r2SCAN meta-GGA run on Ga2 Ir3 Sr1 (P6/mmm) finished: density = 12.55 g/cm³, energy above competing phases = 12 meV/atom, cohesive energy = 5.34 eV/atom, states at Fermi level = 0.55 per eV per atom
r2SCAN meta-GGA run on Hf3 N4 Sr1 (P6₃/mmc) finished: density = 11.02 g/cm³, energy above competing phases = 14 meV/atom, cohesive energy = 6.76 eV/atom, states at Fermi level = 0.20 per eV per atom